Simulation summary

The nearest metal to an H on metal at interstitial H (charge -1) in amorphous mixed oxide of indium, gallium and zinc in the atomic proportions 2:1:3 was studied in LAK ΔSCF on r2SCAN geometries (remark: not checked against measurements; a learned potential made the glass; without the cell's charged background, about 0.2 eV higher per unit of positive charge; some sites aren't minima in HSE06; some sites include a lasting rearrangement of the glass; most sites probably have a lower form), where its core-level Zn 2p binding-energy shift (relative to its element's mean in the defect-free film, mean over 17 sites where that is Zn) equals 0.08 eV, its core-level Zn 2p binding-energy shift (relative to its element's mean in the defect-free film, lowest of 17 sites where that is Zn) equals -0.58 eV and its core-level Zn 2p binding-energy shift (relative to its element's mean in the defect-free film, highest of 17 sites where that is Zn) equals 0.66 eV.